DFT results

## orthorhombic Ni₂Si (011) (Pnma, #62), outer planes as cut: Ni2/Si2/Si2/Ni2 at depths of 0.0/0.2/1.1/1.2 Å, axes: 5.0 × 3.7 × 7.0 Å
rev-vdW-DF2 results
remark: not checked against measurements
vacuum work function: 5.08 eV
experimental value: Ni2Si (Pnma): work function = 4.94 eV

## Cu (Fm-3m), (5 3 -1) surface, unreconstructed, vicinal to (110)
PBEsol results
remark: not checked against measurements
vacuum work function: 4.46 eV

## CoSi₂ (153), fluorite-type, no reconstruction, stepped surface with (111) terraces ending in a full Si-Co-Si layer, edge termination ranked third in stability by PBEsol at the midpoint of the chemical potential range, minimum coordination number 4 (on Co), Si-deficient by 1 atom per period with respect to the crystal and its terraces
RPBE on rescaled PBEsol geometries results
remark: not checked against measurements
vacuum work function: 4.30 eV

## Ag-substituted Ir(111) with 25% Ag in the first atomic layer
PBEsol results
remark: the added element's arrangement is assumed
vacuum work function: 5.40 eV